Calculated properties

Ru₅Rh (Amm2) by r2SCAN -> mean Bader atomic volume of ruthenium 13.5 Å³, mean Bader atomic volume of rhodium 13.8 Å³
Tl₂U₃O₈(TeO₃)₂ (P1̄) by r2SCAN -> mean Bader atomic volume of thallium 30.3 Å³, mean Bader atomic volume of uranium 14.5 Å³, mean Bader atomic volume of tellurium 21.5 Å³, mean Bader atomic volume of oxygen 16.0 Å³
Sr₂Rh₃Sn₄ (Fmmm) by r2SCAN -> mean Bader atomic volume of strontium 19.0 Å³, mean Bader atomic volume of rhodium 21.4 Å³, mean Bader atomic volume of tin 26.8 Å³
CsLa(SeO4)2 (P-3) by r2SCAN -> mean Bader atomic volume of cesium 38.0 Å³, mean Bader atomic volume of lanthanum 19.6 Å³, mean Bader atomic volume of selenium 8.6 Å³, mean Bader atomic volume of oxygen 19.3 Å³
SrCu2Zn9 (I41/amd) by r2SCAN -> mean Bader atomic volume of strontium 18.2 Å³, mean Bader atomic volume of copper 14.4 Å³, mean Bader atomic volume of zinc 15.4 Å³
TlCoGaF6 (C2) by r²SCAN+U -> mean Bader atomic volume of thallium 31.9 Å³, mean Bader atomic volume of cobalt 9.6 Å³, mean Bader atomic volume of gallium 6.5 Å³, mean Bader atomic volume of fluorine 15.3 Å³
MoTe₂O₇ (P2₁/c) by r2SCAN -> mean Bader atomic volume of molybdenum 9.5 Å³, mean Bader atomic volume of tellurium 17.5 Å³, mean Bader atomic volume of oxygen 14.8 Å³
Ca₄ZnIn₂ (R3̄m) by r2SCAN -> mean Bader atomic volume of calcium 17.5 Å³, mean Bader atomic volume of zinc 32.0 Å³, mean Bader atomic volume of indium 57.5 Å³
CoGeO3 (C2/c) by r²SCAN+U -> mean Bader atomic volume of cobalt 9.2 Å³, mean Bader atomic volume of germanium 7.8 Å³, mean Bader atomic volume of oxygen 12.8 Å³
La₂Pt₄Ga₃P (P4̄m2) by r2SCAN -> mean Bader atomic volume of lanthanum 20.9 Å³, mean Bader atomic volume of platinum 23.1 Å³, mean Bader atomic volume of gallium 13.7 Å³, mean Bader atomic volume of phosphorus 16.4 Å³
NbMn4Pt15 (P4/mmm) by r2SCAN -> mean Bader atomic volume of niobium 11.3 Å³, mean Bader atomic volume of manganese 9.7 Å³, mean Bader atomic volume of platinum 16.8 Å³
TmMn₆Ga₂Sn₄ (P6/mmm) by r2SCAN -> mean Bader atomic volume of thulium 16.2 Å³, mean Bader atomic volume of manganese 14.1 Å³, mean Bader atomic volume of gallium 19.3 Å³, mean Bader atomic volume of tin 23.6 Å³